DFT results

At the DFT-LDA level, triclinic Ir4Rh6NiPt3 [P1] (remark: doubtful: it includes the strain energy of another functional's geometry) shows an energy of mixing ΔE_mix (reference states: Ir2Rh3Pt2 and Ir2Rh3Ni2, both in space group C2/m) of 3.253 meV per atom.
At the PET-MAD-S 1.6 (machine-learned potential) level, orthorhombic Ca2PF [Pmmn] shows a volume of 21.4 Å3/atom.